Within r2SCAN+rVV10, monoclinic MoTeS4 [P2/m] (+3% (100) biaxial strain, out-of-plane dimension fixed) is found to have an electronic density of states near the Fermi level (within about 0.2 eV) of 0.186 states/eV per atom, a near-EF spin polarization of 99.92 %, a largest atomic spin magnetic moment of 1.777 μ_B, a strain energy per atom of 20.86 meV per atom and an average of the two in-plane principal stresses (tension taken as positive) of 4.628 GPa.